Simulation summary

formula, system, method, remark, shortest adsorbate–surface Br–Ge distance [Å], largest change in Br–Br bond distance upon adsorption [Å]
"Br2 adsorbed on clean Ge(100)-(2×2), primitive cell, buckled dimers", associative (non-dissociative) adsorption at 0.78 nm⁻², r2SCAN+rVV10, "the gap nearly closes, so it's sensitive to the cell and method; at best metastable, as a reacted form is lower in r2SCAN+rVV10", 2.43, 0.352